DFT results

| Crystal | Symmetry | System | Theory | Remark | Result | expt. |
|---|---|---|---|---|---|---|
| BaF2 | Fm-3m, #225 | fluorite-type structure | r²SCAN | - | lattice constant a 6.194 Å | a = 6.19 Å |
| the reaction HCO* → CO* + H* on Al/Ru-terminated RuAl(110) | - | - | optB88-vdW//rev-vdW-DF2 | the same calculation in rev-vdW-DF2 missed its lab check | activation barrier from the adsorbed reactant 0.57 eV | - |
| interstitial H in amorphous In-Hf oxide (In:Hf = 5:1) | - | 155-atom sample no. 2 | HSE06 + transition-state theory with r2SCAN prefactors | a learned potential made the glass; the activation energy is too high, to judge by measurements on In-Ga-Zn oxides | activation energy of the defect's diffusivity (charge +1, 100 to 400 °C) 1.13 eV; log10 of the diffusivity's Arrhenius prefactor in cm²/s (charge +1, 100 to 400 °C) -1.4 | - |
| the reaction Hf(N(CH3)2)2(NH2)(Cp)* → Hf(N(CH3)2)2Cp(NH)* + H* on Hf/N-terminated HfN(100) | - | - | harmonic transition-state theory on optB88-vdW//rev-vdW-DF2 | the same calculation in rev-vdW-DF2 missed its lab check on barriers; the barrier may be too low, as DFT didn't follow the whole path | log10 of the forward rate constant in s⁻¹ (200 °C) 5.3; log10 of the forward rate constant in s⁻¹ (300 °C) 6.7; log10 of the forward rate constant in s⁻¹ (400 °C) 7.7; log10 of the backward rate constant in s⁻¹ (300 °C, per site at unit coverages) -1.1 | - |
| amorphous gallium zinc oxide with an atomic Ga:Zn ratio of 1:5 | - | O atom (neighbours Ga at 1.92 Å (which has 3 O), Zn at 1.92 Å (4 O), Zn at 2.11 Å (4 O), Zn at 2.16 Å (5 O); 2.72 Å from the defect) at an O vacancy holding one H (charge -1; as H on metal; the missing O was bonded to 1 Ga and 2 Zn; nearest metals Ga at 1.5 Å, Zn at 1.5 Å, Zn at 1.9 Å, Zn at 3.1 Å and Zn at 3.2 Å) | HSE06 on r2SCAN geometries | such values missed their lab check; a learned potential made the glass; it may ionize in a larger cell; metals trap two of the electrons, and in HSE06 such forms are almost never as stable as charge +1 | quadrupole coupling C_Q of ¹⁷O 2.15 MHz; field-gradient asymmetry η 0.56 | - |
| monoclinic ZrO2 | P2_1/c, #14 | vacancy–La defect pair (VO–LaZr), charge +2, spin 1/2, on the O site with 3 Zr at a mean 2.09 Å, about C1 symmetry, nucleus: Zr with 7 O at 2.04 to 2.25 Å, 2.21 Å from the atom with the most spin | PBEsol on HSE06 geometries | - | quadrupole coupling eQVzz/h of ⁹¹Zr 23.1 MHz; net spin on the atom (in its Voronoi cell) -0.011 electrons | - |
| interface-adjacent O vacancy for o-HfO2(100) on a-SiO2 | - | 1.9 Å into the amorphous SiO2 from interface 1, total charge +1, reaction: Si-H-Si → Si-Si + H on a nearby anion | r2SCAN + harmonic transition-state theory | one path at one site in one model; only H's modes are counted; no tunnelling; not checked against measurements | kinetic isotope effect on the forward rate, hydrogen over deuterium (at 125 °C) 2.1; kinetic isotope effect on the forward rate, hydrogen over deuterium (at 400 °C) 1.7; kinetic isotope effect on the reverse rate, hydrogen over deuterium (at 125 °C) 4.1; kinetic isotope effect on the reverse rate, hydrogen over deuterium (at 400 °C) 2.5 | - |
| gas-phase protolysis MoHCp(CO)3 + HCOOH → MoH(HCOO)(CO)3 + CpH | - | - | ωB97X-V | - | Mo-O distance (new bond in the first product) 2.19 Å; Mo-O Mayer bond order (new bond in the first product) 0.83; Hirshfeld charge on the Mo in the first product 0.47 e | - |
| one Ga atom on free-standing monolayer 1H-WSe2 with a vacancy of one W and three of its Se neighbours (cut from the upper face) | - | - | rev-vdW-DF2 on r2SCAN+rVV10 geometries | the same calculation in r2SCAN+rVV10 missed its lab check | binding energy (at its deepest site, against the free atom, positive if bound) 2.81 eV; energy relative to the free atom (at the transition state for passing through) -2.04 eV; energy relative to an adatom on the pristine sheet (at its deepest site) -1.85 eV; energy relative to an adatom on the pristine sheet (at the transition state for passing through) -1.08 eV | - |
| an adlayer of AlCl on Al-terminated Ni2Al3(10-11) | - | 1.21 nm² cell | r2SCAN+rVV10//rev-vdW-DF2 | not checked against measurements; lies above a mixture of thinner and denser layers in rev-vdW-DF2 | mean adsorption energy per adsorbate (negative if bound) (4.1 per nm²) -2.50 eV | - |
| β-Si3N4(0001) with 6.0 NH2 and 6.0 NH per nm² | - | band of the wag of NH2 bonded to Hf and Si (the 3rd highest in wavenumber of 3 such; one mode per cell) at the reacting site after the step N-H* + HfCl4 → N-HfCl3* + HCl, 1.5 nm² cell | r2SCAN+rVV10 | such values missed their lab check in r2SCAN+rVV10; the product may have lower forms; less sure, as it couples to atoms that were held | harmonic wavenumber 743 cm-1 | - |
| AlMe2(OiPr) adsorbed on bare GaAs(110) | - | coverage 0.74 per nm², intact | rev-vdW-DF2//r2SCAN+rVV10 | the same calculation in r2SCAN+rVV10 missed its lab check; counts from the monomer, though the vapour can be largely dimers | adsorption energy (negative if bound) -1.45 eV | - |